Calculated properties

According to transition-state theory on r2SCAN+rVV10, one NH3 molecule in SiN:H (amorphous, H content 20 at.%, model Si₄₄N₆₂H₂₆) (at one cell's bottleneck, in a ring of 6 Si and 6 N atoms, centred 0.63 Å from the nearest atom of the undisturbed glass, closest contact H to N 1.76 Å) (remark: not checked against measurements; the glass is a bond-switching model; may hold only below about 10^0 Pa; for the intact gas, which may also react with the glass; uncertain by an order of magnitude or more; a real film may be far more permeable) has a log10 of the permeability in mol/(m s Pa) (that cell's, dilute gas, 25 °C) of -45.0. According to RPBE, S grain-boundary diffusion in fcc Cu along the Σ5 (310)[001] symmetric tilt boundary (remark: the same calculation in r2SCAN missed its lab check) has a segregation energy from its most stable site in bulk Cu (negative if bound) of -0.85 eV. At the r2SCAN+rVV10 level, the reaction N-H* + MoO2(acac)2 → N-MoO2(acac)* + Hacac (MoO2(acac)2 = bis(acetylacetonato)dioxomolybdenum) at a full inhibitor layer of acetic acid (bound by AcOH + NH2* → C2H3O2* + NH3; 4.3 per nm²), less one molecule per cell, on amorphous Si3N4 with 4.3 NH2 and 4.3 NH per nm² (1.16 nm² cell) (remark: not checked against measurements; its edge-sharing tetrahedra may be unusually reactive; one patch of a glass that a learned potential made; the slab has a lower form) shows a transition-state energy (relative to the separated reactants) of 0.36 eV, a shift of the transition-state energy by the inhibitor (inhibited less uninhibited surface, each at its best site) of 0.86 eV, a reaction energy (from the separated reactants to the adsorbed products) of -0.62 eV and a reaction energy (from the separated reactants to the separated products) of -0.01 eV. At the r2SCAN with spin–orbit coupling + Boltzmann transport level, Ag [Fm-3m] shows a phonon-limited resistivity at 295 K of 1.75 μΩ cm, a phonon-limited resistivity at 373 K of 2.24 μΩ cm and a phonon-limited resistivity at 673 K of 4.08 μΩ cm.